First-principles data

[PBEsol + Landauer transport] pair of cubic L1_2 Al3Sc(111) leads joined through 3.5 × 10¹⁴ atoms cm⁻² of nitrogen, layers from bottom to top, close-packed rows in parallel, the two leads related by a twin (remark: the same calculation in r2SCAN missed its lab check on sharp joins of pure metals; an idealized interface): specific resistance = 1.69 fΩ m², mean electron reflection probability = 47.7 %, Landauer conductance per area = 0.2830 ×10¹⁵ S/m²
[scalar-relativistic MP2] isolated neutral Al–I atom pair, most stable electronic state found, E = 0 for the dissociated atoms (remark: not checked against measurements; less sure, as one determinant describes the pair poorly): interaction energy (0.5 Å apart) = 1301.0 eV
[HSE06 on r2SCAN+rVV10 geometries] w-AlN:Sc with Sc at 33.3% of cation sites, uniform switching path through layered-hexagonal, (0001) film, ε_biax = +2%, one quasirandom Al32Sc16N48 cell: theoretical band gap (at the transition state) = 2.54 eV
[r2SCAN meta-GGA] glassy InGaZnO4, O atom (bonded to 2 In and 2 Zn; 3.33 Å from the defect) at an O vacancy (charge 0; the missing O was bonded to 1 In, 1 Ga and 1 Zn; nearest metals In at 1.6 Å, Ga at 1.7 Å, Zn at 2.2 Å, Zn at 3.0 Å and Ga at 3.6 Å) (remark: such values missed their lab check; a learned potential made the glass): quadrupole coupling C_Q of ¹⁷O = 1.88 MHz, field-gradient asymmetry η = 0.29
[r2SCAN meta-GGA] α-alumina in R-3c, #167, diffusion of O-site Cl via O vacancies, path: the lowest for long-range travel, charge +3 (remark: a rival form or path lies close; the pair may not be bound; not checked against measurements): migration barrier at a hydrostatic volume change of -1.5% = 2.316 eV, migration barrier at a hydrostatic volume change of +1.5% = 2.102 eV, migration barrier at -2% biaxial strain in the (001) plane = 2.824 eV, migration barrier at +2% biaxial strain in the (001) plane = 1.647 eV, migration barrier at -1% strain under uniaxial stress along [100] in the most favourable orientation = 2.335 eV, migration barrier at +1% strain under uniaxial stress along [100] in the most favourable orientation = 2.112 eV
[r2SCAN-D4//ωB97X-D3(BJ)] Cl-loss channel forming RuOCl3⁻ in DEA to gaseous RuOCl4 (remark: not checked against measurements): thermochemical threshold energy at 0 K = -1.70 eV
[CCSD(T)//PBE0-D3(BJ)] gas-phase reaction [BMeCl2]2 → 2 BMeCl2 (remark: not checked against measurements; the dimer is a loose pair): dissociation enthalpy at 298 K = 11.0 kJ/mol
[PBEsol on HSE06 geometries] B4 zinc oxide, N-vacancy pair (N_O–V_Zn), charge 0, spin 1/2, about C1 symmetry, nucleus: Zn with 3 O at 1.96 to 2.02 Å and 1 N at 1.99 Å, 1.99 Å from the atom with the most spin (remark: this charge is never the stable one; the isotropic part lacks core polarization): isotropic ⁶⁷Zn hyperfine coupling a = -7.64 MHz, axial ⁶⁷Zn hyperfine coupling b (A∥ = a + 2b) = 2.27 MHz
[ωB97X-D3(BJ)] gaseous RuH(EtCp): dipole moment = 2.00 D
[TASK on r2SCAN geometries] heavily bismuth-doped germanium (Fd-3m, 3.12% of sites substituted, 1.4×10²¹ cm⁻³), periodically repeated neutral dopants, lattice constants fixed at the undoped r2SCAN values, no SOC, L-point conduction band edge (remark: not checked against measurements; the band edge that is followed isn't the host's outermost in this method): theoretical band gap of the undoped host = 0.785 eV
[optB88-vdW//rev-vdW-DF2] *SiH3F → *SiH3 + *F on the Co/Si-terminated CoSi(100) facet (remark: the same calculation in rev-vdW-DF2 missed its lab check; the saddle has no imaginary mode on a rigid slab; it probably has a faster way to split): activation barrier from the adsorbed reactant = 0.34 eV, energy of the transition state relative to the gas-phase reactant = -0.76 eV
[r2SCAN meta-GGA] a-Ga-Zn-O (cation ratio Ga:Zn = 2:1), O atom (neighbours Ga at 1.84 Å (which has 4 O), Zn at 1.91 Å (4 O), Zn at 1.99 Å (5 O); 2.96 Å from the defect) at an O vacancy holding one H (charge 0; as H on metal; the missing O was bonded to 3 Ga; nearest metals Ga at 1.5 Å, Ga at 2.0 Å, Ga at 2.7 Å, Zn at 2.8 Å and Zn at 3.4 Å) (remark: not checked against measurements; a learned potential made the glass; this form is never the stable one in HSE06): isotropic ¹⁷O hyperfine coupling = -63.2 MHz, principal ¹⁷O hyperfine value (smallest in size) = -46.9 MHz, principal ¹⁷O hyperfine value (middle in size) = -47.1 MHz, principal ¹⁷O hyperfine value (largest in size) = -95.5 MHz
[HSE06 hybrid DFT] beta-Ga2O3 in C2/m, Zn on Ga's site, in its lowest form at each charge (remark: the supercell may bias an open shell's anisotropy; not checked against measurements): lowest principal value of the elastic dipole (positive if it expands the crystal) (charge 0) = 3.4 eV, middle principal value of the elastic dipole (positive if it expands the crystal) (charge 0) = 4.8 eV, highest principal value of the elastic dipole (positive if it expands the crystal) (charge 0) = 4.8 eV
[PBE0-D3(BJ)] gaseous SnCl3(OiPr): Sn-Cl distance (centre to ligand) = 2.299 Å, Sn-O distance (centre to ligand) = 1.930 Å, intrinsic atomic orbital charge on the central Sn = 1.44 e, Bader charge on the central Sn = 2.17 e
[transition-state theory on rev-vdW-DF2//r2SCAN+rVV10] clean TiN(100), reaction [C6H13S]* + Ru(EtCp)2 → EtCp* + [C6H13S]Ru(EtCp) (Ru(EtCp)2 = bis(ethylcyclopentadienyl)ruthenium) at a full inhibitor layer of hexanethiol (bound by HexSH → C6H13S* + ½ H2; 5.6 per nm²), 10 Pa gas pressure, 1.78 nm² cell (remark: not checked against measurements; a surface atom is drawn up, over an unknown barrier; from a constrained structure, not a true saddle; its electronic state is in doubt; with estimated vibrations): log10 of the rate constant of the reaction from the adsorbed state in s⁻¹ (250 °C) = -91.3
[ωB97M-V/C-PCM//B3LYP-D4] NH2O⁻-induced rupture of the Si–O linkage of Si(OH)3-OH in aqueous medium, with 3 extra explicit water molecules and 1 M etchant, via an associative route (remark: this method missed its lab check): Gibbs energy barrier at 25 °C (largest rise from the reactants or any minimum reached first) = 70.1 kJ/mol, log10 of the Eyring rate per bond in s⁻¹ (25 °C, 1 mol/L of etchant) = 0.5